DFT results

| crystal | space group | system | theory | remark | formation energy E_f [eV] |
|---|---|---|---|---|---|
| Ga2InAsSb2 | Pm | neutral v_As (next to 4 Ga), 24-atom supercell, elemental reference states | PBEsol+D3(BJ) | doubtful: it includes the strain energy of another functional's geometry | 2.86 |